Computed values

According to r2SCAN, PdBi (space group P6₃/mmc) has an orientationally averaged coefficient of linear thermal expansion α_L at 300 K from fully quasiharmonic r²SCAN calculations of 14.5 ×10⁻⁶ K⁻¹ and a fraction of the positive contribution to thermal expansion canceled by modes with negative Grüneisen parameters at 300 K (r2SCAN) of 0.00 %. According to r2SCAN, DyYbMg₆ (space group P4/mmm) has an orientationally averaged coefficient of linear thermal expansion α_L at 300 K from fully quasiharmonic r²SCAN calculations of 20.9 ×10⁻⁶ K⁻¹, a fraction of the positive contribution to thermal expansion canceled by modes with negative Grüneisen parameters at 300 K (r2SCAN) of 0.00 % and an E·⟨α_L⟩² (⟨α_L⟩ from r2SCAN at T = 300 K) of 24.6 J/(m³ K²). According to r2SCAN+rVV10, CuZn₁₀Mn₁₃Te₂₄ (space group C222) has an orientationally averaged coefficient of linear thermal expansion α_L at 300 K from fully quasiharmonic r²SCAN calculations of 5.7 ×10⁻⁶ K⁻¹ and a fraction of the positive contribution to thermal expansion canceled by modes with negative Grüneisen parameters at 300 K (dispersion-corrected r2SCAN) of 45 %. At the r2SCAN level, ScSbO₄ (space group P2₁/c) shows an orientationally averaged coefficient of linear thermal expansion α_L at 300 K from fully quasiharmonic r²SCAN calculations of 3.9 ×10⁻⁶ K⁻¹, a fraction of the positive contribution to thermal expansion canceled by modes with negative Grüneisen parameters at 300 K (r2SCAN) of 2 % and a r2SCAN-calculated κ_ph/CLTE at T = 300 K of 5.62 MW/m. At the r2SCAN level, Mg₄B₆O₁₃ (space group I4̄3m) shows an orientationally averaged coefficient of linear thermal expansion α_L at 300 K from fully quasiharmonic r²SCAN calculations of 3.1 ×10⁻⁶ K⁻¹, a fraction of the positive contribution to thermal expansion canceled by modes with negative Grüneisen parameters at 300 K (r2SCAN) of 12 % and a r2SCAN thermoelastic relaxation strength Δ at 300 K of 1.87 parts per thousand. At the r2SCAN level, PON (space group P4₁) shows an orientationally averaged coefficient of linear thermal expansion α_L at 300 K from fully quasiharmonic r²SCAN calculations of 5.9 ×10⁻⁶ K⁻¹ and a fraction of the positive contribution to thermal expansion canceled by modes with negative Grüneisen parameters at 300 K (r2SCAN) of 0.00 %. According to r2SCAN, CaPd₃Se₄ (space group Pm3̄n) has an orientationally averaged coefficient of linear thermal expansion α_L at 300 K from fully quasiharmonic r²SCAN calculations of 9.7 ×10⁻⁶ K⁻¹, a fraction of the positive contribution to thermal expansion canceled by modes with negative Grüneisen parameters at 300 K (r2SCAN) of 7 % and a high-temperature α_V·B_T (r2SCAN estimate) of 2.49 MPa/K. According to r2SCAN, Al4B6O15 (space group R3) has an orientationally averaged coefficient of linear thermal expansion α_L at 300 K from fully quasiharmonic r²SCAN calculations of 4.1 ×10⁻⁶ K⁻¹ and a fraction of the positive contribution to thermal expansion canceled by modes with negative Grüneisen parameters at 300 K (r2SCAN) of 2 %. According to r2SCAN, α-TbB₃O₆ has an orientationally averaged coefficient of linear thermal expansion α_L at 300 K from fully quasiharmonic r²SCAN calculations of 8.9 ×10⁻⁶ K⁻¹, a fraction of the positive contribution to thermal expansion canceled by modes with negative Grüneisen parameters at 300 K (r2SCAN) of 0.00 %, a lowest linear thermal expansion coefficient in any direction at 300 K (r2SCAN) of -2.6 ×10⁻⁶ K⁻¹, a maximum coefficient of linear thermal expansion in any direction at 300 K (r2SCAN) of 18.0 ×10⁻⁶ K⁻¹ and a lowest axial thermal expansivity at 300 K from DFT with the r2SCAN functional of -2.6 ×10⁻⁶ K⁻¹. According to r2SCAN, Sc₄Ir₇Ge₆ (space group Im3̄m) has an orientationally averaged coefficient of linear thermal expansion α_L at 300 K from fully quasiharmonic r²SCAN calculations of 8.9 ×10⁻⁶ K⁻¹, a fraction of the positive contribution to thermal expansion canceled by modes with negative Grüneisen parameters at 300 K (r2SCAN) of 0.00 % and an abs(mean α_L(300–1000 K) − 8 × 10⁻⁶/K) by r²SCAN of 0.9 ×10⁻⁶ K⁻¹. At the r2SCAN level, AlNbO₃ (space group P6̄m2) shows an orientationally averaged coefficient of linear thermal expansion α_L at 300 K from fully quasiharmonic r²SCAN calculations of 5.1 ×10⁻⁶ K⁻¹, a fraction of the positive contribution to thermal expansion canceled by modes with negative Grüneisen parameters at 300 K (r2SCAN) of 0.00 %, a lowest linear thermal expansion coefficient in any direction at 300 K (r2SCAN) of 2.5 ×10⁻⁶ K⁻¹ and a maximum coefficient of linear thermal expansion in any direction at 300 K (r2SCAN) of 9.8 ×10⁻⁶ K⁻¹. At the r2SCAN level, CsVN2 (space group Fd-3m) shows an orientationally averaged coefficient of linear thermal expansion α_L at 300 K from fully quasiharmonic r²SCAN calculations of 2.6 ×10⁻⁶ K⁻¹ and a fraction of the positive contribution to thermal expansion canceled by modes with negative Grüneisen parameters at 300 K (r2SCAN) of 48 %. At the r2SCAN level, RuRh₃Be₁₆Al₄ (space group P3m1) shows an orientationally averaged coefficient of linear thermal expansion α_L at 300 K from fully quasiharmonic r²SCAN calculations of 9.1 ×10⁻⁶ K⁻¹ and a fraction of the positive contribution to thermal expansion canceled by modes with negative Grüneisen parameters at 300 K (r2SCAN) of 0.00 %. According to r2SCAN, La₃Au₃As₄ (space group I4̄3d) has an orientationally averaged coefficient of linear thermal expansion α_L at 300 K from fully quasiharmonic r²SCAN calculations of 17.0 ×10⁻⁶ K⁻¹ and a fraction of the positive contribution to thermal expansion canceled by modes with negative Grüneisen parameters at 300 K (r2SCAN) of 0.00 %. According to r2SCAN+rVV10, Be₃PoTe₂ (space group P3m1) has an orientationally averaged coefficient of linear thermal expansion α_L at 300 K from fully quasiharmonic r²SCAN calculations of 8.3 ×10⁻⁶ K⁻¹ and a fraction of the positive contribution to thermal expansion canceled by modes with negative Grüneisen parameters at 300 K (r2SCAN) of 1 %. According to r2SCAN, L12 MnNi3 (space group Pm-3m) has an orientationally averaged coefficient of linear thermal expansion α_L at 300 K from fully quasiharmonic r²SCAN calculations of 12.0 ×10⁻⁶ K⁻¹, a fraction of the positive contribution to thermal expansion canceled by modes with negative Grüneisen parameters at 300 K (r2SCAN) of 0.00 % and an E·⟨α_L⟩² (⟨α_L⟩ from r2SCAN at T = 300 K) of 32.7 J/(m³ K²). According to r2SCAN, MnCrSe₂ (space group C2/m) has an orientationally averaged coefficient of linear thermal expansion α_L at 300 K from fully quasiharmonic r²SCAN calculations of 23.2 ×10⁻⁶ K⁻¹ and a fraction of the positive contribution to thermal expansion canceled by modes with negative Grüneisen parameters at 300 K (r2SCAN) of 0.00 %. According to r2SCAN, CoTaO₄ (space group P4̄2₁m) has an orientationally averaged coefficient of linear thermal expansion α_L at 300 K from fully quasiharmonic r²SCAN calculations of 4.2 ×10⁻⁶ K⁻¹, a fraction of the positive contribution to thermal expansion canceled by modes with negative Grüneisen parameters at 300 K (r2SCAN) of 4 % and a r2SCAN-calculated κ_ph/CLTE at T = 300 K of 4.44 MW/m. As measured, VB2 (P6/mmm) has a linear thermal expansion coefficient of 7.6 10⁻⁶/K. At the r2SCAN level, AlB2-type VB₂ shows an orientationally averaged coefficient of linear thermal expansion α_L at 300 K from fully quasiharmonic r²SCAN calculations of 6.1 ×10⁻⁶ K⁻¹ and a fraction of the positive contribution to thermal expansion canceled by modes with negative Grüneisen parameters at 300 K (r2SCAN) of 0.00 %. At the r2SCAN+rVV10 level, NaC₃ (space group P3̄m1) shows an orientationally averaged coefficient of linear thermal expansion α_L at 300 K from fully quasiharmonic r²SCAN calculations of 26.5 ×10⁻⁶ K⁻¹, a fraction of the positive contribution to thermal expansion canceled by modes with negative Grüneisen parameters at 300 K (r2SCAN) of 1 % and a Young's modulus times the square of the dispersion-corrected r2SCAN mean linear thermal expansion coefficient at 300 K of 63.3 J/(m³ K²). At the r2SCAN level, ScAg₄ (space group I4/m) shows an orientationally averaged coefficient of linear thermal expansion α_L at 300 K from fully quasiharmonic r²SCAN calculations of 18.8 ×10⁻⁶ K⁻¹, a fraction of the positive contribution to thermal expansion canceled by modes with negative Grüneisen parameters at 300 K (r2SCAN) of 0.00 % and a thermal expansion mismatch (r2SCAN mean α_L at 300 K vs. 21 × 10⁻⁶/K) of 4.3 ×10⁻⁶ K⁻¹. At the r2SCAN level, CaNiO₂ (space group R3̄m) shows an orientationally averaged coefficient of linear thermal expansion α_L at 300 K from fully quasiharmonic r²SCAN calculations of 12.1 ×10⁻⁶ K⁻¹ and a fraction of the positive contribution to thermal expansion canceled by modes with negative Grüneisen parameters at 300 K (r2SCAN) of 0.00 %. At the r2SCAN level, Hf₂TiWAl₃ (space group P6mm) shows an orientationally averaged coefficient of linear thermal expansion α_L at 300 K from fully quasiharmonic r²SCAN calculations of 8.0 ×10⁻⁶ K⁻¹ and a fraction of the positive contribution to thermal expansion canceled by modes with negative Grüneisen parameters at 300 K (r2SCAN) of 0.00 %. According to r2SCAN, GaSbO₄ (space group Cmmm) has an orientationally averaged coefficient of linear thermal expansion α_L at 300 K from fully quasiharmonic r²SCAN calculations of 5.4 ×10⁻⁶ K⁻¹, a fraction of the positive contribution to thermal expansion canceled by modes with negative Grüneisen parameters at 300 K (r2SCAN) of 1 % and a r2SCAN-calculated κ_ph/CLTE at T = 300 K of 6.25 MW/m. At the r2SCAN level, ordered Mg₀.₈Cd₀.₂S (space group I4/m) shows an orientationally averaged coefficient of linear thermal expansion α_L at 300 K from fully quasiharmonic r²SCAN calculations of 17.3 ×10⁻⁶ K⁻¹, a fraction of the positive contribution to thermal expansion canceled by modes with negative Grüneisen parameters at 300 K (r2SCAN) of 0.00 % and a thermal expansion mismatch (r2SCAN mean α_L at 300 K vs. 17 × 10⁻⁶/K) of 1.1 ×10⁻⁶ K⁻¹. At the r2SCAN level, Hf₂Ni (space group I4/mcm) shows an orientationally averaged coefficient of linear thermal expansion α_L at 300 K from fully quasiharmonic r²SCAN calculations of 10.6 ×10⁻⁶ K⁻¹, a fraction of the positive contribution to thermal expansion canceled by modes with negative Grüneisen parameters at 300 K (r2SCAN) of 0.00 % and a per-kelvin thermal expansion mismatch stress on a silicon wafer (using the r2SCAN expansivity) of 0.87 MPa/K. Measurements on CuAlO2 (delafossite, R-3m) find a linear thermal expansion coefficient of 4.1 10⁻⁶/K (along c, 298 to 1273 K). At the r2SCAN level, 2H-CuAlO2 (space group P63/mmc) shows an orientationally averaged coefficient of linear thermal expansion α_L at 300 K from fully quasiharmonic r²SCAN calculations of 6.6 ×10⁻⁶ K⁻¹, a fraction of the positive contribution to thermal expansion canceled by modes with negative Grüneisen parameters at 300 K (r2SCAN) of 0.00 % and a r2SCAN-calculated κ_ph/CLTE at T = 300 K of 9.74 MW/m. At the r2SCAN level, delafossite CuScO₂ (space group R3̄m) shows an orientationally averaged coefficient of linear thermal expansion α_L at 300 K from fully quasiharmonic r²SCAN calculations of 3.7 ×10⁻⁶ K⁻¹ and a fraction of the positive contribution to thermal expansion canceled by modes with negative Grüneisen parameters at 300 K (r2SCAN) of 37 %. At the r2SCAN level, BeZn₂GeP₂Se₂ (space group P4̄m2) shows an orientationally averaged coefficient of linear thermal expansion α_L at 300 K from fully quasiharmonic r²SCAN calculations of 7.4 ×10⁻⁶ K⁻¹ and a fraction of the positive contribution to thermal expansion canceled by modes with negative Grüneisen parameters at 300 K (r2SCAN) of 4 %. At the r2SCAN level, Sr6Mg23In (space group Fm-3m) shows an orientationally averaged coefficient of linear thermal expansion α_L at 300 K from fully quasiharmonic r²SCAN calculations of 19.5 ×10⁻⁶ K⁻¹, a fraction of the positive contribution to thermal expansion canceled by modes with negative Grüneisen parameters at 300 K (r2SCAN) of 11 % and a thermal pressure coefficient αK_T in the Dulong–Petit limit from r2SCAN of 1.60 MPa/K. According to r2SCAN, Hf₂ZrO₃ (space group P6̄2m) has an orientationally averaged coefficient of linear thermal expansion α_L at 300 K from fully quasiharmonic r²SCAN calculations of 6.9 ×10⁻⁶ K⁻¹, a fraction of the positive contribution to thermal expansion canceled by modes with negative Grüneisen parameters at 300 K (r2SCAN) of 0.00 %, a lowest linear thermal expansion coefficient in any direction at 300 K (r2SCAN) of 5.3 ×10⁻⁶ K⁻¹ and a maximum coefficient of linear thermal expansion in any direction at 300 K (r2SCAN) of 9.5 ×10⁻⁶ K⁻¹. At the r2SCAN level, Al₈Si₁₅As₉ (space group P4̄m2) shows an orientationally averaged coefficient of linear thermal expansion α_L at 300 K from fully quasiharmonic r²SCAN calculations of 3.9 ×10⁻⁶ K⁻¹ and a fraction of the positive contribution to thermal expansion canceled by modes with negative Grüneisen parameters at 300 K (r2SCAN) of 23 %.